[PBEsol ΔSCF on r2SCAN+rVV10 geometries] bare NiSi(010), in the setting Pnma, whose b is the shortest axis, surface Ni atom (bonded to 5 Si, and to Ni of the adsorbate; 0.1 Å below the adsorbate-free surface's top heavy atom) beside reacted Ni(CO)4 (split into C3NiO3 (on Ni and Si) and CO (on Ni)), coverage 0.89 per nm² (remark: its lab check passed, but had no case like this; the thin slab distorts; the surface is metastable, as it has a lower form; other products may be lower): Ni 2p3/2 chemical shift referenced to the substrate's own Ni 2p3/2 line = -0.69 eV